crystal; system; functional; remark; result
NbRh3–GaSb(001) interface; -; DFT-r2SCAN; -; interface energy 0.31 J/m²
In_Si substitutional impurity at the PtSi(110)∥Si(111) interface; 2D concentration of 1.3×10¹⁴ atoms per cm²; DFT-r2SCAN; "an idealized interface; this method failed its lab check"; "segregation energy (from the interior of Si) -2.01 eV; segregation energy (from the interior of PtSi) -0.94 eV; partition energy (inside PtSi less inside Si) -1.06 eV; shift of the electron barrier (doped less clean) 0.06 eV"
NbIr3–AlN(000-1) interface; -; r2SCAN with HSE06 band edges; this method failed its lab check; "electron barrier 2.11 eV; hole barrier 3.50 eV"
film of rhombohedral MoB2(10-11) on rhombohedral GeTe(11-20); -; r2SCAN+rVV10; this method failed a lab check: work of separation; work of separation 2.05 J/m²
monoclinic TiS3(001) covered by cubic CdSe(110); -; r2SCAN+rVV10 with HSE06 band edges; -; "valence offset (film less substrate) -0.23 eV; conduction offset (film less substrate) 0.08 eV"
I4/mcm TiSb2(110) on Pnma InSbS3(001); -; r2SCAN+rVV10; -; "shortest distance across 2.40 Å; interface dipole -0.10 eV"
cubic AlP(110) covered by cubic ZnS(110); -; DFT-HSE06; -; valence offset (film less substrate) -0.72 eV
Hf3Zr gate electrode on SiO2; -; r2SCAN with HSE06 band edges; "a learned potential made the glass; doubtful"; hole barrier 5.463 eV
C2/m Ga4GeO8(20-1) on P63mc PbI2(0001) [4H polytype]; -; r2SCAN+rVV10 with HSE06 band edges; -; valence offset (film less substrate) -3.24 eV
film of orthorhombic VB(111) on rhombohedral KBrO3(11-20); -; r2SCAN+rVV10; -; "shortest distance across 1.40 Å; interface dipole 0.65 eV"
Cl as an interstitial at the interface of C54-TiSi2(111) on Si(001); 1.12×10¹⁴ per cm²; DFT-HSE06; "another sort of site lies lower; a lone dopant may differ; an idealized interface; the same calculation in r2SCAN failed its lab check"; "segregation energy (from the interior of Si) -2.84 eV; segregation energy (from the interior of C54-TiSi2) -5.17 eV; partition energy (inside C54-TiSi2 less inside Si) 2.33 eV; shift of the electron barrier (doped less clean) 0.06 eV"
AgZn–6H-SiC(0001) interface; -; r2SCAN with HSE06 band edges; this method failed its lab check; "electron barrier 1.10 eV; hole barrier 1.81 eV"
Y3Si5–Si(001) interface, with Li segregated at the interface; -; r2SCAN with HSE06 band edges; this method failed its lab check; "electron barrier 0.25 eV; hole barrier 0.87 eV"
1L-WSe2/SiO1.71N0.19 interface; -; dielectric-dependent PBE0; "a learned potential made the glass; this method failed its lab check"; calculated insulator gap 8.546 eV
Co(0001)/1L-BiOBr junction; -; r2SCAN+rVV10; -; "unrelaxed work of separation 0.461 J/m²; spacing 2.713 Å; work function of the contact 5.186 eV; change of vacuum level on adding the sheet -0.808 eV"
film of hexagonal Nb3Se4(10-10) on cubic Rb2Te(110); -; r2SCAN+rVV10; -; "shortest distance across 3.22 Å; interface dipole 1.69 eV"
film of orthorhombic RuAl2(101) on orthorhombic BaCu4S3(010); -; r2SCAN+rVV10; -; "work of separation 1.20 J/m²; shortest distance across 2.41 Å; interface dipole 1.85 eV"
P63/mmc WSe2(0001) on P-4m2 AlInAs2(112) [zincblende (110)]; -; r2SCAN+rVV10 with HSE06 band edges; -; "valence offset (film less substrate) 0.10 eV; conduction offset (film less substrate) 0.12 eV"
tetragonal AlInP2(100) [zincblende (110)] covered by tetragonal InGaAs2(100) [zincblende (110)], lattice match 2; -; r2SCAN+rVV10; not checked against measurements; "valence offset (film less substrate) 0.75 eV; conduction offset (film less substrate) -0.82 eV"
WSi2(001)/NiAl(110) interface; -; r2SCAN+rVV10; -; "work of separation 3.16 J/m²; work of adhesion (at most twice the metal's surface energy) 3.16 J/m²; contact angle 54 degrees; spacing 1.88 Å"
tetragonal AlInAs2(100) [zincblende (110)] covered by monoclinic ScTaO4(110); -; r2SCAN+rVV10 with HSE06 band edges; -; "valence offset (film less substrate) -4.05 eV; conduction offset (film less substrate) 0.35 eV"
I4/mmm Ba2ZnN2(110) on Cmc21 Zn2PN3(100); -; r2SCAN+rVV10; -; "work of separation 1.36 J/m²; shortest distance across 1.99 Å; interface dipole -1.81 eV"
β-Al1.25In0.25Ga0.5O3/β-AlGaO3 interface (substrate: β-Al1.25In0.25Ga0.5O3(−201)); -; a dielectric-dependent hybrid with spin–orbit coupling; -; "electron barrier from the first layer into the second 0.069 eV; calculated first layer's gap 6.013 eV; calculated second layer's gap 6.209 eV"
AuTa on amorphous SiO2; -; DFT-r2SCAN; a learned potential made the glass; "effective work function 4.306 eV; work function of the parted electrode 4.415 eV; unrelaxed work of separation 0.355 J/m²"
film of cubic YPt2(100) on tetragonal HfO2(100); -; r2SCAN+rVV10; this method failed a lab check: work of separation; work of separation 2.41 J/m²
WSeS on GaSe; -; r2SCAN+rVV10; -; "binding energy 14.70 meV/Å²; spacing 3.491 Å; interface dipole 0.05 eV"
film of orthorhombic BaPbO3(121) on tetragonal ZrO2(100); -; r2SCAN+rVV10; -; "work of separation 2.02 J/m²; shortest distance across 2.01 Å; interface dipole 0.05 eV"
P63/mmc Nb2AlC(0001) on P4/nmm WO3(001); -; r2SCAN+rVV10; -; "shortest distance across 1.98 Å; interface dipole -1.14 eV"
BaTiO3/K0.5Ag0.5Ta0.25Nb0.75O3 on BaTiO3(001); -; a dielectric-dependent hybrid with spin–orbit coupling; this method failed a lab check: barrier for electrons; electron barrier from the first layer into the second -0.361 eV
hexagonal InGaO3(0001) covered by orthorhombic Ca3GeO(110); -; r2SCAN+rVV10 with HSE06 band edges; -; "valence offset (film less substrate) 4.09 eV; conduction offset (film less substrate) 1.40 eV"
crystalline Ti3ZrC4 gate electrode on HfO2, interfacial oxygen 2 nm⁻²; -; DFT-r2SCAN; "a learned potential made the glass; this method failed its lab check"; effective work function 3.536 eV
film of hexagonal TaSi2(10-10) on tetragonal CuGaSe2(110); -; r2SCAN+rVV10; -; "shortest distance across 2.25 Å; interface dipole -0.89 eV"